Computed values

Task: estimate the r2SCAN+rVV10 result for the SrBiO₂Br (010) surface (Cmcm, No. 63).
Answer: ionization potential 6.34 eV

Q: What does r2SCAN+rVV10 give for the hexagonal Sm(OH)₃ (10-10) surface (remark: 4f levels left out)?
A: The ionization potential is 5.99 eV.

Q: What does r2SCAN+rVV10 give for the (011) surface of Tl3BSe2S (P21/m)?
A: The ionization potential is 4.61 eV.

Q: What does r2SCAN give for the (100) surface plane of copper gallium tin selenide CuGaSnSe₄ (I-4, No. 82)?
A: The ionization potential is 5.60 eV.